DFT results

## trigonal ScGa3N4 in P3m1
r2SCAN meta-GGA results
V/N: 12.1 Å³/atom

## orthorhombic SrOs2O6 in Pmma
r2SCAN meta-GGA results
net spin moment: 0.00 μB/atom

## tetragonal Ti2VCN2 in I4/mmm
r2SCAN meta-GGA results
net spin moment: 0.00 μB/atom

## monoclinic CaFe2ScN3 in P2_1/m
r2SCAN meta-GGA results
max. atomic moment: 3.15 μB
magnetic polarization J: 0.00 T
FM stabilisation energy against the most favourable competing order: -243 meV per magnetic atom

## monoclinic RbFeSiO4 in C2
r2SCAN meta-GGA results
calculated bandgap energy: 2.26 eV

## orthorhombic CaTaWC in Amm2
r2SCAN meta-GGA results
formation energy: -0.31 eV per atom

## Ta4Si in P21/m
r2SCAN meta-GGA results
V/N: 17.0 Å³/atom

## monoclinic LaRuF7 in P2_1
r2SCAN+rVV10 results
formation energy: -3.10 eV per atom

## ZnHfWO6 in Pbcn, gap: HSE06, wavelength: 480, thickness: 500
r2SCAN with independent particles and HSE06's gap results
variation of the optical absorption onset with polarisation: 0.04 eV
optical absorption coefficient α at 480 nm: 0.00 per μm
theoretical maximum solar cell efficiency for a film 500 nm thick: 0.0 %
high-frequency dielectric constant ε∞ in the independent-particle approximation: 4.59
Abbe's number: 30.6

## tetragonal MgBeC in P4/nmm
r2SCAN meta-GGA results
net spin moment: 0.00 μB/atom

## tetragonal Rb3K(BF4)4(113) slab in P-4m2
r2SCAN meta-GGA results
surface energy σ: 0.19 J/m²

## hexagonal Ce2Co12P7 in P-6
r2SCAN meta-GGA results
formation energy: -0.70 eV per atom